DFT results

ZrTi3O8 [Pm] by DFT-PBEsol → electron band mass 3.46 m_e
A15 Cr3Rh, +1% equibiaxial strain in (001), other strain components zero by HISS → DOS within ~0.2 eV of E_F 0.742 states/eV per atom, energy difference ΔE with respect to the unstrained lattice 4.610 meV per atom, average in-plane stress (σ_xx + σ_yy)/2 (tensile > 0) 5.891 GPa
TiTa15 [Pm-3m] by DFT-HSE06 → calculated bandgap 0.00 eV
UIrAl [P-62m] by DFT-HSE06 (remark: doubtful: it includes the strain energy of another functional's geometry) → ΔE_f -1.02 eV/atom
Ba3GeO5 [P-43m] by MS2 → electron band mass 0.42 m_e
Tl2VSCl5 [I4mm], +1% biaxial strain in the (001) plane by DFT-r2SCAN → volume 25.6 Å3/atom
PoAsBr [P3m1] by TASK → electron band mass 0.16 m_e
Ca2CdZnSe4 [I-42m] by DFT-PBEsol → ΔE_f -1.12 eV/atom
BaAl2TiO6 [R3], R3 atomic arrangement with 67% mixed pairs by MACE-MPA-0 (machine-learned potential) → G_Hill 41.39 GPa, Hill Young's modulus E_H 109.5 GPa, maximum zone-centre phonon frequency ω_max of the modelled cell 706.3 cm^-1, energy relative to the R-3 ordering with 67% unlike pairs -0.716 meV per atom, Poisson's ratio (Voigt–Reuss–Hill average) 0.323, speed of sound (longitudinal, polycrystalline) 6.293 km/s
PtBr2I2 [Cmmm] by HSE06+D3(BJ) → calculated smallest direct gap 1.166 eV
vacancy-ordered double perovskite Rb2SeBr6, under uniaxial strain of +2.4% in the [111] direction, other dimensions fixed by DFT (LDA) → calculated smallest direct gap 2.029 eV
MgPb3S2SeTe [I4mm] by DFT-r2SCAN → optical transition energy (median) 3.287 eV
RbBrCl2 [R-3m], under biaxial strain of +2% in the (0001) plane by DFT-r2SCAN → volume 31.6 Å3/atom
HgLi2AcBi2 [P-3m1] by DFT-r2SCAN → ΔE_f -0.68 eV/atom
MnSe (manganese(II) selenide) [P6_3/mmc], moments alternating up-down-up-down by DFT (LDA) → DOS within ~0.4 eV of E_F 0.748 states/eV per atom, max. atomic spin moment m_s 2.921 μ_B, relative total energy (ferromagnetic start = 0) -113.1 meV per Mn atom
La2ZnSi [P4/mmm] by DFT-PBEsol → ΔE_f -0.46 eV/atom
full-Heusler MnCo2Ge, under biaxial strain of -3% in the (001) plane by PBEsol+DMFT → maximum PM-phase persistent d-shell moment 3.274 μ_B, largest instantaneous d-shell magnetic moment 3.479 μ_B
Pt2Zr2O [P4/mmm] by SevenNet-0 (machine-learned potential) → elastic tensor component C44 68.54 GPa, Poisson's ratio (Voigt–Reuss–Hill average) 0.333, speed of sound (longitudinal, polycrystalline) 5.803 km/s, isotropic aggregate V_S 2.901 km/s, θ_D from the mean sound velocity 390.0 K
WAg [Pm-3m], 12 GPa by DFT-r2SCAN (remark: without LO-TO splitting) → maximum zone-center phonon frequency (no LO-TO splitting) 177 cm^-1
Rb2CuNiCl6 [P-3m1] by MGGAC (remark: doubtful: the average over energy may be far from the value at the Fermi level itself, and can even change the other way) → DOS within ~0.2 eV of E_F 0.490 states/eV per atom
V4AuAlB2 [P-6m2] by DFT-HSE06 → DOS within ~0.2 eV of E_F 0.305 states/eV per atom, G_Hill 100.4 GPa, Hill Young's modulus E_H 254.6 GPa, elastic tensor component C11 318.5 GPa, elastic tensor component C12 116.3 GPa, elastic tensor component C13 116.0 GPa
BaSiN2 [I-42d] by SCAN+rVV10 → hole eff. mass (directional harmonic avg.) 0.742 m_e
HfTa4W5 [P4/mmm] by DFT-PBEsol → DOS within ~0.2 eV of E_F 0.870 states/eV per atom
BaZnCd6 [P4/mmm] by DFT-r2SCAN → density 7.097 g/cc, average nearest-neighbour interatomic distance 2.911 Å, length of lattice vector a 4.701 Å, c lattice constant 9.288 Å, ⟨d_NN⟩ (Cd site, 5-fold coordination) 2.885 Å
BaTi2O5 (BT2) [Pnma], under biaxial strain of +0.75% in the (100) plane by DFT-r2SCAN → energy difference ΔE with respect to the unstrained lattice 0.881 meV per atom, average in-plane stress (σ_xx + σ_yy)/2 (tensile > 0) 1.511 GPa
Cs2CdAsH [P2_1/m] by DFT (LDA) (remark: doubtful) → hole eff. mass (directional harmonic avg.) 2.916 m_e
SrMg3PbN4 [P1], P1 atomic arrangement with 46% mixed pairs by PET-MAD-S 1.6+D3(BJ) (machine-learned potential) → ΔE_f -0.60 eV/atom
SnPt2Se6 [C2/m] by HSE06+D3(BJ) (remark: doubtful: it includes the strain energy of another functional's geometry) → ΔE_f -0.45 eV/atom
Nb7W [I4/mmm] by DFT-HSE06 → DOS within ~0.2 eV of E_F 1.006 states/eV per atom, elastic tensor component C13 146.9 GPa, elastic tensor component C33 304.5 GPa, Poisson's ratio (Voigt–Reuss–Hill average) 0.428, speed of sound (longitudinal, polycrystalline) 4.904 km/s, isotropic aggregate V_S 1.743 km/s
HfMoWN3 [Imm2] by DFT-HSE06 → calculated bandgap 0.00 eV
RuCo2NiSi2 [P3m1] by GAM → net magnetization 0.22 μB/atom
cubic perovskite thallium manganese trifluoride by B3PW91 → max. atomic spin moment m_s 4.604 μ_B; vs experimental value: ordered moment 4.9 μB (cubic perovskite, for Mn, 4.2 K, neutron diffraction)